When an In atom (neighbours O at 2.06, 2.10, 2.13, 2.16 and 2.33 Å; nearest metal Zn at 2.98 Å; 4.39 Å from the defect) at an O vacancy holding one H (charge 0; as H on metal; the missing O was bonded to 1 In, 1 Ga and 1 Zn; nearest metals Ga at 1.7 Å, Zn at 1.9 Å, Zn at 2.9 Å, In at 3.1 Å and In at 3.6 Å) in amorphous InGaZnO4 of low density (5.24 g/cm³) is calculated with LAK on r²SCAN geometries (remark: a learned potential made the glass; it may ionize in a larger cell), the s-orbital spin population in the atom's PAW sphere is 0.010 electrons, the np↑ − np↓ within the atomic PAW sphere is 0.002 electrons and the d contribution to the atomic spin moment inside the PAW sphere is 0.000 electrons.